First-principles data

Compound	Space group	Case	Functional	Remark	Result
decomposition of AlH(CH3)2* to AlH(CH3)* + CH3* on CH2CHCH2-covered Al/Ir-terminated IrAl(110) at 2.9 CH2CHCH2/nm²	-	cell cross-section 1.02 nm^2	RPBE//rev-vdW-DF2	the barrier may be far too high, as the path may not begin at the reactant's lowest pose	forward barrier Ea,fwd, referenced to the adsorbed reactant 1.30 eV; TS energy vs. gas-phase reactant -0.39 eV; transition-state destabilisation relative to the clean surface, both energies referenced to the gas (positive = less stable) 1.24 eV
a-HfO2 with F coverage of 6.7 nm⁻²	-	C atom (bonded to 3 H and In, and to Hf of the surface) of intact adsorbed InMe3, coverage = 0.84/nm2	PBEsol ΔSCF on r2SCAN+rVV10 geometries	not checked against measurements; one small patch, and a learned potential made the glass; the surface is metastable, as it has a lower form	C 1s core-level shift relative to C bonded to 3 H and In in gas-phase InMe3 -0.20 eV
adsorbate-free Co (0001) facet	-	surface Co atom (bonded to 9 Co, and to Cl of the adsorbate; 0.1 Å above the adsorbate-free surface's top heavy atom; one of 4 alike) beside intact adsorbed WCl5, coverage = 1.19/nm2	r2SCAN+rVV10	-	shortest Co–Co bond 2.43 Å; maximum Co–Co bond length 2.52 Å; interatomic distance of the Co-Cl bond (substrate to adsorbate) 2.43 Å
silicon carbodiimide nitride (Si2CN4)	Aea2	indium incorporated on the carbon sublattice (In_C)	HSE06	a charge may not be stable; not checked against measurements	ZPL (e⁻ capture at q = 0) 4.17 eV; structural relaxation energy after a defect of charge 0 captures an electron 1.12 eV; free-to-bound emission peak (radiative electron capture, initial q = 0) 3.05 eV; photoluminescence linewidth at room temperature for recombination of a conduction-band electron with the defect in charge state 0 0.71 eV
cubic diamond (carbon)	-	substitutional titanium dopant (Ti_C), spin magnetic moments of 1 and 0 μB in charge states +1 and 0, respectively	HSE06	such energies were too low in their lab check	vertical emission energy for radiative capture of an electron by the defect in charge state +1 4.98 eV; E_abs for hole photoemission to the valence band from q = +1 (vertical) 0.31 eV
silicon-I	-	substitutional bismuth dopant complexed with a substitutional bismuth dopant (Bi_Si–Bi_Si), spin magnetic moments of 0 and 1 μB in charge states +2 and +1, respectively	DD-r2SCAN	one charge is never the lowest (negative U); the pair isn't bound at some charges; other motions may carry the capture; such barriers missed their lab check, and real ones can be far lower	Marcus barrier for electron capture in charge state +2 1.94 eV
AlH3* → AlH2* + H* on Pt(111)	-	-	harmonic transition-state theory on r2SCAN+rVV10//rev-vdW-DF2	the same calculation in rev-vdW-DF2 missed its lab check on barriers	log10 kf(200 °C) in s⁻¹ 13.0; log10 kf(300 °C) in s⁻¹ 13.1; log10 kf(400 °C) in s⁻¹ 13.1; log10 of the fraction of gas-phase collisions with the surface that lead to reaction at 300 °C 0.0
a-InGaZnO4	-	Zn atom (bonded to 4 O; 3.31 Å from the defect) at an O vacancy with one H 4.0 Å away (charge -1; as H on metal; the missing O was bonded to 1 In, 1 Ga and 1 Zn; the metals nearest to the vacant site are Ga at 1.4 Å, In at 1.7 Å, Zn at 2.2 Å, Zn at 3.3 Å and In at 3.5 Å)	r2SCAN	not checked against measurements; a learned potential made the glass; metals trap two of the electrons, and in HSE06 such forms are almost never as stable as charge +1; without the cell's charged background, about 0.2 eV higher per unit of positive charge; with the core hole its sign may differ	initial-state zinc 1s core-electron binding energy minus its mean value in the film without defects 0.35 eV; Zn 1s BE shift (initial state only, same atom, defective minus pristine) 0.27 eV
fourth intermediate in the aqueous cleavage of the Si-O bond of Si(NH2)2(OH)-OSiH3 (a cluster model of silicon oxynitride) by HF with H3PO4	-	3 further explicit waters, etchant at 1 mol/L, its parts already together, associative path; at this point: adduct	ωB97M-V/SMD//B3LYP-D4	-	Wiberg index of the scissile Si–O bond to the leaving group 0.51; IAO-derived charge of the silicon center 1.83 e; IAO charge q(O) of the leaving atom -0.99 e; bond order (Wiberg) of the new Si–F linkage 0.49
atomic O adsorbed on Ru/Si-terminated CsCl-type RuSi(110) precovered with 12.3 O per nm²	-	0.97 nm² cell	r2SCAN+rVV10//rev-vdW-DF2	the same calculation in rev-vdW-DF2 missed its lab check on clean surfaces; the surface itself rearranges; the layer rearranges into a higher form than its reference, and a lower one may exist; the layer has a lower arrangement that the search missed; the search may have missed a lower arrangement of the layer; may include a further rebuilding of the surface	E_form using H2O gas and H2 gas as references -0.73 eV; change in adsorbate binding energy from the clean surface (positive = weakened, negative = strengthened) -0.42 eV
molybdenum (Mo)	Im-3m	W on one Mo site paired with F displaced from the center of a second, vacant Mo site, supercell of 108 sites, pair distance 4.29 Å, ideal sites 5.23 Å apart, 1 shared host neighbour, F with 5 neighbouring Mo	r2SCAN	-	shortest F-Mo interatomic distance 2.18 Å; off-centre shift of fluorine relative to its lattice site 1.05 Å
h-BN	P63/mmc	Si on B's site next to a vacancy of N, at the measured lattice, charge -1, spin 1/2, about C2 symmetry, nucleus: N with 2 B at 1.42 to 1.43 Å and 1 Si at 1.86 Å, 1.86 Å from the atom with the most spin, mean of 2 alike	r2SCAN on HSE06 geometries	-	¹⁴N NQCC -0.57 MHz; integrated spin magnetization in the atom's Voronoi volume 0.025 electrons